Calculated properties

interstitial C near the interface of SiO2 on the polar faces of 4H-SiC, 3.3 Å into the amorphous SiO2 from interface 1, the Si face, (0001), of 4H-SiC against SiO2, bonded to 1 O + 1 Si at charge +2, bonded to 1 O + 2 Si at charge -2 by r2SCAN (remark: one site in one model; includes a wider rearrangement of the stack; the same calculation in HSE06 missed its lab check) → effective correlation energy U for defect charge q = +1 0.26 eV, effective correlation energy U for defect charge q = 0 1.99 eV